Formula; Symmetry; Case; Functional; Remark; Result; lab value
La₂Ru₃Co; No. 166; lanthanum-site yttrium, 1 in 8; r2SCAN; -; "a 5.380 Å; c-axis lattice parameter 13.11 Å; average distance from the dopant site to its 16 nearest neighbors 3.151 Å; per-atom volume change ΔV/V_0 -0.813 %"; -
(001)-oriented TaVB₃ surface; No. 63; 7.6 Å film; PET-MAD-S 1.6 (machine-learned potential); -; surface energy σ 3.36 J/m2; -
NbPtSeSTe2; -; sheet; WC; doubtful; vacuum work function 4.53 eV; -
cotunnite HfO₂; -; hafnium-site indium, 1 in 8; HSE06; doubtful: a hybrid seldom loses a moment, so this one has probably kept a false state from its start; "calculated maximum gap around the Fermi energy 4.916 eV; calculated energy separation between the highest filled and lowest empty states 0.000 eV; net spin magnetization integrated over the cell 0.000 μ_B; largest on-site spin moment 0.000 μ_B"; undoped HfO2 (phase not stated): band gap 5.8 eV (approximate value)
SrZn₂F₆; No. 12; neutral copper interstitial, 36-atom cell; HSE06; -; "calculated maximum gap around the Fermi energy 3.139 eV; calculated energy separation between the highest filled and lowest empty states 0.000 eV"; -
Rb₄MnBr₆; No. 167; neutral oxygen interstitial, 44-atom cell, from the pure elements; r2SCAN; -; energy of formation 0.62 eV; -
MgPt₃; No. 65; -; PET-OMat-S (machine-learned potential); -; "G_VRH 63.46 GPa; modulus of elasticity (Hill average) 170.2 GPa; Hill-averaged Poisson ratio 0.341"; -
Zr₂PtSi₂; No. 71; -; rMS-RPBEl; -; density of states within about 0.4 eV of the Fermi energy 0.525 states/eV per atom; -
MnFeAl4; P4/mmm; (101) surface, 5.6 Å film; PBEsol+SOC; doubtful; vacuum work function 4.28 eV; -
ScSbSe; -; thin (110)-oriented layer, about 11 Å thick (on the ordered crystal's own axes); LDA; -; vacuum work function 3.99 eV; -
KMgSbBr₆; No. 149; -; PBEsol; -; "mean high-frequency relative permittivity 3.706; n_avg (long-wavelength limit, mean over directions) 1.925; optical birefringence (extraordinary minus ordinary) -0.209"; -
Tl₂HgBr₄; No. 12; -; AM05; doubtful: it relaxed to a cell whose proportions differ from the given one's by over 8%; wavenumber of the lowest-lying optical phonon at the Brillouin zone centre (negative if imaginary) 29.86 cm^-1; -
SrCoSi; No. 129; neutral nitrogen interstitial, 24-atom cell, from the pure elements; r²SCAN+SOC; -; energy of formation -1.65 eV; -
Mg₃Zn₃S₄Se₂; No. 156; zinc-site antimony (site 2 of 3), 1 in 12; AM05; -; "net spin magnetization integrated over the cell 0.961 μ_B; largest on-site spin moment 0.262 μ_B"; -
CaAuBi; F-43m; (110) surface, 14.5 Å film; LDA; doubtful: it includes the strain energy of another functional's geometry; surface energy σ 0.95 J/m2; -
RuWPt₄Al₈; No. 12; -; r2SCAN; -; "avg. distance from Ru to its 14 NNs 2.775 Å; avg. distance from W to its 14 NNs 2.810 Å"; -